Simulation summary

At the SevenNet-0+D3(BJ) (machine-learned potential) level, the point defect Be$_{Bi}$ in Bi$_2$O$_9$Si$_3$ (P6$_3$/m, No. 176) (1 in 4) shows a substitution energy of 0.38 eV.
At the r²SCAN level, Ga$_2$HfMo$_2$ (P4/mbm, No. 127) shows a lattice parameter a of 6.876 Å, a unit-cell edge length c of 3.420 Å, a ρ of 10.47 g/cm³, a mean nearest-neighbour distance of 2.554 Å and a closest atom–atom distance of 2.431 Å.
According to SOGGA, a slab model of the (010) surface of NiRb$_2$S$_2$ (about 11 Å thick (on the ordered crystal's own axes), with O for the outermost S) has a conduction band minimum below the vacuum level of 2.17 eV.
According to r²SCAN, a slab model of the (100) surface of Sc$_5$Se$_4$Si (about 9 Å thick ({310} on the underlying cubic axes), with S for the outermost Se) has a density of electronic states g(E) within roughly 0.2 eV on either side of the Fermi level of 0.509 states/eV per atom.
According to HSE06, CsLi$_2$Sb (Pmmn, No. 59) (remark: doubtful) has a hole eff. mass (directional harmonic avg.) of 0.371 m_0.
According to HSE06, the (110) face of Br$_4$HgTl$_2$ (C2/m, No. 12) (8.4 Å film) has a calculated smallest direct gap of 3.876 eV.
According to r²SCAN, Ru substituting for Al (site 1 of 3) in TiAl2 (Cmmm) (1 in 24) has a density of electronic states g(E) within roughly 0.4 eV on either side of the Fermi level of 0.511 states/eV per atom.
According to r²SCAN, FPRaZn (P4/nmm, No. 129) has an E$_{form}$ of -2.02 eV/atom.
At the GGA-PBEsol level, InPdRhY (F$\bar{4}$3m, No. 216) shows a mean atomic volume of 18.2 Å³ per atom.
According to MACE-MPA-0 (machine-learned potential), Fe$_4$MgRh$_5$ (P4/mmm, No. 123) has a compression modulus of 174 GPa.
According to OFR2, Sr substituting for La in MgLaRhGe2 (I-4m2) (1 in 5) (remark: doubtful: it includes the strain energy of another functional's geometry) has a substitution energy of 1.05 eV.
At the GGA-PBEsol level, HgMg$_2$Se$_4$Zn (Cm, No. 8) shows an E$_{form}$ of -0.81 eV/atom.